Heusler Ru2MnGe, j: 0.3, double counting: fixed, bands: r2scan, kelvin: 600; r²SCAN+DMFT at 600 K with J = 0.3 eV and a fixed double counting; relative change in ρ at one-tenth of the assumed scattering rate: 29 %; κel (DMFT, PM phase, T = 600 K): 10.0 W/m·K
Mn3As (space group I-4), double counting: fixed, bands: r2scan, kelvin: 600; r²SCAN+DMFT at 600 K with a fixed double counting; relative change in ρ at one-tenth of the assumed scattering rate: 0.00 %; thermoelectric power factor S²σ of the paramagnetic phase at 600 K from DMFT: 0.2 μW/(cm K²); κel (DMFT, PM phase, T = 600 K): 6.0 W/m·K
cubic Ba7Ru8O24 (space group Pm-3m), double counting: following, bands: r2scan, kelvin: 600; r²SCAN+DMFT at 600 K; relative change in ρ at one-tenth of the assumed scattering rate: 22 %; κel (DMFT, PM phase, T = 600 K): 6.7 W/m·K
tetragonal CrMnSi4 (space group P4/mmm); r²SCAN+DMFT at 600 K with a fixed double counting; relative change in ρ at one-tenth of the assumed scattering rate: 72 %
tetragonal Mn8FeGe7N16 (space group P-4), double counting: fixed, bands: r2scan, kelvin: 900; r²SCAN+DMFT at 900 K with a fixed double counting; relative change in ρ at one-tenth of the assumed scattering rate: 21 %; thermoelectric power factor S²σ of the paramagnetic phase at 900 K from DMFT: 0.0 μW/(cm K²); κel (DMFT, PM phase, T = 900 K): 0.9 W/m·K
orthorhombic FeCoB2 (space group Pmn21), double counting: fixed, bands: r2scan, kelvin: 600; r²SCAN+DMFT at 600 K with a fixed double counting; relative change in ρ at one-tenth of the assumed scattering rate: 35 %; κel (DMFT, PM phase, T = 600 K): 9.1 W/m·K
cubic ScCo2In (space group Fm-3m), double counting: fixed, bands: r2scan, kelvin: 600; r²SCAN+DMFT at 600 K with a fixed double counting; relative change in ρ at one-tenth of the assumed scattering rate: 86 %
Ti2MnCo3Sb3 (space group Imm2), j: 1.1, double counting: fixed, bands: r2scan, kelvin: 600; r²SCAN+DMFT at 600 K with J = 1.1 eV and a fixed double counting; relative change in ρ at one-tenth of the assumed scattering rate: 12 %; thermoelectric power factor S²σ of the paramagnetic phase at 600 K from DMFT: 3.3 μW/(cm K²); κel (DMFT, PM phase, T = 600 K): 2.0 W/m·K
monoclinic NiVO2 (space group P21/m), double counting: following, bands: r2scan, kelvin: 600; r²SCAN+DMFT at 600 K; relative change in ρ at one-tenth of the assumed scattering rate: 18 %; κel (DMFT, PM phase, T = 600 K): 5.0 W/m·K
monoclinic Dy4CrMn3BeB15 (space group Pm), double counting: fixed, bands: r2scan, kelvin: 600; r²SCAN+DMFT at 600 K with a fixed double counting; relative change in ρ at one-tenth of the assumed scattering rate: 35 %; κel (DMFT, PM phase, T = 600 K): 4.1 W/m·K
trigonal Ni11O12 (space group P-3m1), double counting: fixed, bands: r2scan, kelvin: 600; r²SCAN+DMFT at 600 K with a fixed double counting; relative change in ρ at one-tenth of the assumed scattering rate: 6 %; κel (DMFT, PM phase, T = 600 K): 2.5 W/m·K
Sc4Co2Cd2In3 (space group P2/m); r²SCAN+DMFT at 600 K with a fixed double counting; relative change in ρ at one-tenth of the assumed scattering rate: 83 %
monoclinic ZrCo3Ge2 (space group C2/m); r²SCAN+DMFT at 600 K with a fixed double counting; relative change in ρ at one-tenth of the assumed scattering rate: 70 %
cubic Fe3Zn (space group Fm-3m), double counting: fixed, bands: r2scan, kelvin: 600; r²SCAN+DMFT at 600 K with a fixed double counting; relative change in ρ at one-tenth of the assumed scattering rate: 8 %; thermoelectric power factor S²σ of the paramagnetic phase at 600 K from DMFT: 0.6 μW/(cm K²); κel (DMFT, PM phase, T = 600 K): 9.7 W/m·K
monoclinic ThMn2Fe2P12 (space group C2/m), double counting: fixed, bands: r2scan, kelvin: 600; r²SCAN+DMFT at 600 K with a fixed double counting; relative change in ρ at one-tenth of the assumed scattering rate: 33 %; κel (DMFT, PM phase, T = 600 K): 3.0 W/m·K
monoclinic Co5In11 (space group P2/m), double counting: fixed, bands: r2scan, kelvin: 600; r²SCAN+DMFT at 600 K with a fixed double counting; relative change in ρ at one-tenth of the assumed scattering rate: 49 %
monoclinic MnFeSi2 (space group P21), double counting: fixed, bands: pbesol, kelvin: 600; PBEsol+DMFT at 600 K with a fixed double counting; relative change in ρ at one-tenth of the assumed scattering rate: 22 %; thermoelectric power factor S²σ of the paramagnetic phase at 600 K from DMFT: 0.8 μW/(cm K²); κel (DMFT, PM phase, T = 600 K): 6.4 W/m·K
KBa3Mn6Ga2As8 (space group P-3m1), j: 1.1, double counting: fixed, bands: r2scan, kelvin: 600; r²SCAN+DMFT at 600 K with J = 1.1 eV and a fixed double counting; relative change in ρ at one-tenth of the assumed scattering rate: 32 %; κel (DMFT, PM phase, T = 600 K): 3.2 W/m·K
D03 FeCo3; r²SCAN+DMFT at 600 K with a fixed double counting; relative change in ρ at one-tenth of the assumed scattering rate: 15 %; thermoelectric power factor S²σ of the paramagnetic phase at 600 K from DMFT: 0.3 μW/(cm K²); κel (DMFT, PM phase, T = 600 K): 24.2 W/m·K
Ba3PbNiCrRe2O12 (space group R3m), double counting: following, bands: r2scan, kelvin: 600; r²SCAN+DMFT at 600 K; relative change in ρ at one-tenth of the assumed scattering rate: 56 %
triclinic LiNi7O8 (space group P-1), double counting: following, bands: r2scan, kelvin: 600; r²SCAN+DMFT at 600 K with no U on the anions; relative change in ρ at one-tenth of the assumed scattering rate: 5 %; thermoelectric power factor S²σ of the paramagnetic phase at 600 K from DMFT: 8.1 μW/(cm K²); κel (DMFT, PM phase, T = 600 K): 2.4 W/m·K
orthorhombic Sc3Fe (space group Cmcm), double counting: fixed, bands: r2scan, kelvin: 600; r²SCAN+DMFT at 600 K with a fixed double counting; relative change in ρ at one-tenth of the assumed scattering rate: 86 %
tetragonal LiNi4O5 (space group I4/m), double counting: following, bands: r2scan, kelvin: 600; r²SCAN+DMFT at 600 K; relative change in ρ at one-tenth of the assumed scattering rate: 6 %; κel (DMFT, PM phase, T = 600 K): 3.4 W/m·K
Fe4Co8Ga3Ge (space group R-3m); r²SCAN+DMFT at 600 K with a fixed double counting; relative change in ρ at one-tenth of the assumed scattering rate: 8 %; thermoelectric power factor S²σ of the paramagnetic phase at 600 K from DMFT: 3.2 μW/(cm K²); κel (DMFT, PM phase, T = 600 K): 8.8 W/m·K